Simulation summary

According to vdW-DF-cx, BaYIn2 [P4/mmm, tetragonal] (remark: doubtful: it includes the strain energy of another functional's geometry) has a formation energy per atom of -0.54 eV/atom. At the DFT (PBEsol) level, MgFe2O3 [Immm] shows a lattice parameter along the a axis of 2.958 angstrom, a cell length b of 4.168 angstrom, a c-axis lattice parameter of 9.200 angstrom, a ρ of 5.388 g/cc, a mean nearest-neighbor separation of 2.078 angstrom and a mean bond length at the Mg site for 6-fold coordination of 2.073 angstrom. According to DFT (PBEsol), Ba2Ga2TaNbO10 [P-1, triclinic] (-1.2% equibiaxial strain in (001)) has a static k value of 31.0. According to DFT-LDA, BaRhSbO6 [P312, trigonal] has an average volume per atom of 14.8 Å³/atom. At the HSE06 hybrid DFT level, In3Ga3P5As [P3m1, trigonal] (remark: doubtful: it includes the strain energy of another functional's geometry) shows a formation energy per atom of -0.37 eV/atom. According to HSE06 hybrid DFT, CdGaSbTe [Cm, monoclinic] has an average volume per atom of 31.9 Å³/atom. At the DFT (PBEsol) level, ordered AlAs0.5Sb0.5 [P3m1, trigonal] shows a me* of 0.10 m_e. At the r2SCAN+D3(BJ) level, K2ThBr6 [P-31m, trigonal] (+1% [11-20] uniaxial strain) shows an average volume per atom of 40.0 Å³/atom.